Simulation summary

We ran r2SCAN+D3(BJ)-ATM on Sn substituting for Bi in BiSF (Pnma) (1 in 8) and found that its net spin moment of the cell is 1 μB and its largest spin moment on one atom is 0.188 μB. When the (010) face of Cd$_{2}$ZnSeTe$_{2}$ (Cmc2$_{1}$, No. 36) (7.6 Å film) is calculated with DFT (r2SCAN), the ionization potential is 5.66 eV. We ran HSE03+SOC on Na$_{3}$Tl$_{2}$Br$_{5}$ (C2/m, No. 12) and found that its calculated smallest direct gap is 3.858 eV. When a neutral missing Rb atom (VRb) in RbK₂Bi (#225) (32-atom host supercell) is calculated with DFT (r2SCAN), the net spin moment of the cell is 0.996 μB and the largest spin moment on one atom is 0.128 μB. When Mg$_{3}$Zn$_{8}$Al (R3m, No. 160) is calculated with r2SCAN+D4, the density of states within about 0.4 eV of the Fermi level is 0.274 states/eV per atom. We ran PET-OMat-S (machine-learned potential) on Fe$_{2}$Co$_{3}$ (R$\bar{3}$m, No. 166) (remark: not the ground state) and found that its formation energy is 0.06 eV per atom. We ran hybrid DFT (HSE06) on neutral $\mathrm{Al_{Ir}}$ in RuIrNi$_{2}$Al$_{4}$ (R$\bar{3}$m, No. 166) (32-atom cell, from the pure elements) (remark: doubtful: it includes the strain energy of another functional's geometry) and found that its formation energy is 2.72 eV. When the (100) face of Ba$_{2}$MgBi$_{2}$ (Cmc2$_{1}$, No. 36) (7.5 Å film) is calculated with HSEsol (remark: doubtful: it includes the strain energy of another functional's geometry), the surface energy is 0.70 J/m². We ran r2SCAN+SOC on neutral $\mathrm{V_{Ta}}$ in TaPtS$_{2}$Se$_{2}$ (P3m1, No. 156) (24-atom cell) and found that its density of states within about 0.4 eV of the Fermi level is 0.278 states/eV per atom. When the (110) face of SrTcO$_{3}$ (C2/m, No. 12) (10.4 Å film) is calculated with DFT (LDA), the calculated smallest direct gap is 0.723 eV. We ran DFT-PBEsol on the (101) face of Co$_{8}$Al (I4/mmm, No. 139) (9.4 Å film) and found that its surface energy is 2.92 J/m². When neutral $\mathrm{V_{Pt}}$ in IrPtSi (F$\bar{4}$3m, No. 216) (48-atom cell, from the pure elements) is calculated with DFT-PBEsol (remark: doubtful), the formation energy is 2.77 eV. When neutral $\mathrm{V_{Cu}}$ (site 1 of 5) in NiCu$_{5}$ (Amm2, No. 38) (36-atom cell, Ni-rich) is calculated with hybrid DFT (HSE06) (remark: doubtful: it includes the strain energy of another functional's geometry), the formation energy is 1.22 eV. We ran SevenNet-l3i5 (machine-learned potential) on the (110) face of NbWGe$_{4}$ (C2/m, No. 12) (12.4 Å film) and found that its surface energy is 1.04 J/m². When TiRh$_{2}$Sn (Immm, No. 71) is calculated with DFT (r2SCAN), the density of states within about 0.4 eV of the Fermi level is 0.548 states/eV per atom, the shear modulus (Hill average) is 78.29 GPa, the Young's modulus (Hill average) is 208.1 GPa, the Poisson's ratio (Hill average) is 0.329, the longitudinal speed of sound in a polycrystal is 5.549 km/s and the transverse speed of sound in a polycrystal is 2.803 km/s. When $\mathrm{Ti_{V}}$ in Ta$_{2}$VRu$_{5}$ (Pbam, No. 55) (1 in 4) is calculated with DFT (r2SCAN), the density of states within about 0.4 eV of the Fermi level is 0.513 states/eV per atom.